Calculated properties

When near-interface C adatom dangling bond over second-layer C, 3 × Si back bonds, SiO2 on polar 4H-SiC (0.5 Å into the amorphous SiO2 from interface 1, the Si face, (0001), of 4H-SiC against SiO2, total charge 0, reaction: C• + HF → C-F + H) is calculated with LC-ωPBE (remark: one path at one site in one model; the released atom ends up bonded, not free; an end point may not be fully relaxed; the path dips below its start; not checked against measurements), the initial-state energy relative to the isolated neutral dangling bond and gas-phase HF is -0.12 eV.
When a Ge dangling bond bonded to two Si atoms and one Ge atom near the interface between SiO2 and fully relaxed Si0.5Ge0.5(001) (1.4 Å into the Si0.5Ge0.5 from interface 1, total charge 0, reaction: Ge• + HF → Ge-F + H) is calculated with LC-ωPBE (remark: one path at one site in one model; the released atom ends up bonded, not free; not checked against measurements), the initial-state energy relative to the isolated neutral dangling bond and gas-phase HF is -0.05 eV, the relative energy of the transition state (zero: separated neutral dangling bond and HF gas molecule) is 1.88 eV and the energy of the final state with respect to the neutral dangling bond plus free HF is 0.49 eV.